Computed values

Within MACE-MPA-0 (machine-learned potential), TiTaRu2 (P4/mmm, #123) is found to have an average volume per atom of 15 A^3/atom.